Calculated properties

crystal, case, method, remark, result
Si-H oxidation in Si(OSiH3)3-H by aqueous Br2 (Si native oxide cluster model), "+3 explicit H2O, 1 M etchant, 1-step oxidation", ωB97M-V/SMD//B3LYP-D4, this method missed its lab check, Gibbs free energy barrier at 25 °C (largest rise from the reactants or any preceding minimum) 63.9 kJ/mol; log10(k_Eyring/s⁻¹) per bond at 25 °C with 1 mol/L etchant 1.6; decimal logarithm of the second-order Eyring rate coefficient per bond in dm³ mol⁻¹ s⁻¹ at 25 °C and infinite dilution 1.6
aqueous oxidation of the Si-As bond of SiH2(OH)-AsH2 (a cluster model of arsenic-doped silicon) by H2O2 with NH3, "stepwise oxidation mechanism, with 3 additional explicit waters, etchant as a preformed complex at 1 M", ωB97M-V/SMD//B3LYP-D4, this method missed its lab check, Gibbs free energy barrier at 25 °C (largest rise from the reactants or any preceding minimum) 57.7 kJ/mol; base-10 logarithm of the per-bond Eyring rate in s⁻¹ at 25 °C and a pre-associated etchant concentration of 1 mol L⁻¹ 2.7